tetragonal Ni$_{4}$In$_{2}$Sn$_{5}$Bi (P$\bar{4}$2m, #111)
functional: LDA
remark: doubtful: it includes the strain energy of another functional's geometry
energy of mixing from Ni2InSn3 and Ni2InBi3 in the P42/mcm structure: 18.51 meV/atom